Simulation summary

According to GGA-PBEsol, trigonal barium zirconium tungsten oxide BaZrWO6 [No. 149] has an orientationally averaged effective hole mass (harmonic average) of 1.111 m₀, a Hill shear modulus of 35.38 GPa, an isotropic Young's modulus in the Voigt–Reuss–Hill (VRH) scheme of 93.95 GPa, an elastic stiffness c11 of 203.2 GPa and an elastic stiffness c12 of 114.4 GPa. At the r²SCAN+D3(BJ) level, monoclinic Au2AsPS8 [No. 5] shows an orientationally averaged effective hole mass (harmonic average) of 1.595 m₀. According to WC, Al7NP3As3 [R3m] (remark: doubtful: the gap is so narrow that the bands may be inverted) has an orientationally averaged effective hole mass (harmonic average) of 0.274 m₀. At the TM level, B4P2AsSb [P-4m2] shows an orientationally averaged effective hole mass (harmonic average) of 0.252 m₀. At the rev-vdW-DF2 level, Cs4TeHI [I4mm] shows an orientationally averaged effective hole mass (harmonic average) of 1.107 m₀, a Hill shear modulus of 5.17 GPa, an isotropic Young's modulus in the Voigt–Reuss–Hill (VRH) scheme of 13.53 GPa, an elastic stiffness c11 of 19.56 GPa, an elastic stiffness c12 of 5.13 GPa and an elastic stiffness c13 of 9.21 GPa. At the r²SCAN level, tetragonal ordered Mg0.25Hg0.25Zn0.5Te [No. 121] shows an orientationally averaged effective hole mass (harmonic average) of 0.254 m₀ and a highest Γ-point phonon frequency of the simulation cell of 269.3 cm⁻¹. At the LDA level, monoclinic Tl4InBr3I2 [No. 12] shows an orientationally averaged effective hole mass (harmonic average) of 0.364 m₀ and an excess enthalpy over a mechanical mixture of C2/m Tl5Br3I2 and C2/m In5Br3I2 of 0.751 meV atom⁻¹. According to rVV10, Ge2SO3 [Cm] (remark: doubtful) has an orientationally averaged effective hole mass (harmonic average) of 0.521 m₀.